crystal, space group, system, theory, remark, result
GaAlNP, #156, -, PET-OMat-S (machine-learned potential), -, bulk modulus B0 111 GPa
Sc2MgTl, #225, at the lattice parameters of Li2MgTl, DFT-PBEsol, without LO-TO splitting, maximum zone-center phonon frequency (no LO-TO splitting) 307 cm^-1